## Ga8Te5S3 (space group P3m1), Sb substituting for S (site 2 of 3), 1 in 9
r2SCAN+rVV10 results
substitution energy: 1.48 eV

## Mo3B2 (space group P4/mbm), Pd substituting for Mo (6-fold site), 1 in 18
DFT (r2SCAN) results
substitution energy: 1.83 eV